With PBEsol (partly with r2SCAN force constants) + T-matrix and Boltzmann transport, we obtain for a boron dopant on a silicon site (BSi) in zinc blende SiC (defects of charge -1, ignoring scattering from mobile carriers) (remark: the same calculation in r2SCAN missed its lab check on dopants that give free carriers; the defect's scattering is probably a little low) a lattice thermal conductivity κ_L (300 K, 1e17 defects/cm³) of 483 W/m·K, a phonon thermal conductivity at 300 K and a defect density of 1 × 10¹⁸ cm⁻³ of 481 W/m·K, a κ_L at 300 K with 1 × 10¹⁹ defects/cm³ of 469 W/m·K, a lattice thermal conductivity at 300 K for a defect concentration of 1 × 10²⁰ cm⁻³ of 392 W/m·K and a 300 K lattice thermal conductivity at a defect density of 1E21 cm-3 of 228 W/m·K.